Calculated properties

Calculations on Fe2Co5Ge(100) (Pbam) (film thickness 4.9 Å) with HSE06 yield a work function of 4.11 eV. With PBEsol+SOC, we obtain for UNi2P2(100) (I4/mmm) (film thickness 3.7 Å) a work function of 4.64 eV. With PBEsol, we obtain for CoNi2Zn(11-20) (R-3m) (film thickness 3.8 Å) a work function of 4.35 eV. Calculations on Ca2RhN2(001) (I4/mmm) (film thickness 12.2 Å) with PBEsol yield a work function of 2.67 eV. With HSE06, we obtain for SrMgIn3(100) (I-4m2) (film thickness 9.3 Å) a work function of 3.64 eV. With rev-vdW-DF2, we obtain for VHf3NbC5(010) (Imm2) (film thickness 9.0 Å) a work function of 4.18 eV. With HSE03, we obtain for MgMo4Ir5(110) (P4/mmm) (film thickness 7.8 Å) a work function of 4.68 eV. With PBEsol, we obtain for a (10-10) thin film of KSrBi (roughly 10 Å in thickness, outermost Bi sites occupied by As) a work function of 3.23 eV. With HSE06, we obtain for Sr2MgAu(110) (P4/mmm) (film thickness 13.4 Å) a work function of 2.60 eV. With r2SCAN+rVV10, we obtain for Hf2TiC2(001) (C2/m) (film thickness 5.9 Å) a work function of 2.91 eV. Calculations on ThIrBi(110) (F-43m) (film thickness 7.2 Å) with mTASK yield a work function of 2.93 eV. Calculations on a two-dimensional structure of Ni5AlSe2 (I4/mmm) (3 ML) with LDA yield a work function of 4.72 eV. With PBEsol, we obtain for the (100) surface of Ti2Pd2Ag (P4/mbm) (3.7 Å film) a work function of 4.22 eV. With v2-sregTM, we obtain for an As_Se center (next to 1 Mo and 2 Ti) in a sheet of TiMoSe4 (with 4.17% arsenic) a work function of 5.68 eV. With rev-vdW-DF2, we obtain for the (010) surface of TaPd2 (Immm) (5.8 Å film) a work function of 4.61 eV. With HSE06, we obtain for the (110) surface of NbCo2Cu (Fm-3m) (8.2 Å film) a work function of 4.49 eV. Calculations on AgAl3(100) (P4/nmm) (film thickness 5.7 Å) with r2SCAN+D4 yield a work function of 4.10 eV. With TM, we obtain for a two-dimensional structure of NbCoTe2 (P3m1) (2 ML) (remark: doubtful) a work function of 4.78 eV. Calculations on Ti2CSb(11-20) (R-3m) (film thickness 8.0 Å) with r2SCAN yield a work function of 4.02 eV. With r2SCAN, we obtain for a two-dimensional structure of NbW2Mo2S10 a work function of 5.96 eV. With vdW-DF2, we obtain for Y3Pd2Sn3(10-10) (P-62m) (film thickness 6.5 Å) a work function of 4.09 eV. Calculations on a (100) thin film of Au8Ag3 (~13 Å thick ({510} of the parent cubic lattice)) with HSE06 yield a work function of 4.72 eV. Calculations on VNiGe(001) (Pnma) (film thickness 3.5 Å) with HSE06 yield a work function of 4.36 eV. Calculations on TaWMo2P4(11-20) (P3m1) (film thickness 8.1 Å) with HSE06 yield a work function of 4.50 eV. Calculations on a neutral V_Nb center (10-fold site) in a sheet of Nb3Se2 (cell size N_atoms = 45) with LDA yield a work function of 4.37 eV. Calculations on Fe4RhPd4(100) (I4/mmm) (film thickness 7.9 Å) with r2SCAN yield a work function of 4.43 eV. With r2SCAN, we obtain for a (110) film of MgScRhPd (about 11 Å thick, with Cd for the outermost Mg) a work function of 4.08 eV. With HSE12, we obtain for InSn(11-20) (P-6m2) (film thickness 4.9 Å) (remark: doubtful: the cells may differ in a second way, such as a distortion that only some of them made, so their differences needn't come from the stated change) a work function of 3.98 eV. Calculations on O3-LiMoO2(10-10) (film thickness 8.0 Å) with SOGGA yield a work function of 3.40 eV. Calculations on the (110) surface of In6AsSb5 (Amm2) (8.4 Å film) with HSE06 (remark: doubtful) yield a work function of 4.13 eV. Calculations on the (100) surface of CoPt2Ni (I4/mmm) (7.5 Å film) with r2SCAN yield a work function of 5.07 eV. Calculations on YScRuAg(110) (P4mm) (film thickness 9.3 Å) with HSE06 yield a work function of 3.64 eV.